Computed values

compound & system & method & remark & change in ionisation energy from the bare film (from the bulk band edge, mean of both faces) [eV] \\
\hline
unsupported 6-cation-layer ZrO$_{2}$ ($\bar{1}$11) slab cleaved from the monoclinic P21/c phase & 2 H$_{2}$O adsorbed on each surface per 44 Å² cell & one-shot HSE06 on r2SCAN+rVV10 orbitals and geometries & not checked against measurements; sensitive to the arrangement of H & -0.54 \\
freestanding HfO$_{2}$ membrane with (112) faces and 8 cation layers, derived from the tetragonal P42/nmc polymorph & indexing cell 3.6 Å × 3.6 Å × 5.2 Å, H$_{2}$O uptake of 2 per 36 Å² per side & one-shot HSE06 on r2SCAN+rVV10 orbitals and geometries & not checked against measurements; it may have no barrier to the lower form; sensitive to the arrangement of H; only metastable & 0.24 \\
vacuum-separated Hf$_{0.5}$Zr$_{0.5}$O$_{2}$ (010) slab containing 4 cation planes and constructed from the non-centrosymmetric orthorhombic structure (space group Pca2_1) & polar axis along c, alternating Hf and Zr planes, 2 H$_{2}$O adsorbed per 27 Å² surface cell on each side & one-shot HSE06 on r2SCAN+rVV10 orbitals and geometries & not checked against measurements; sensitive to the arrangement of H & -0.71 \\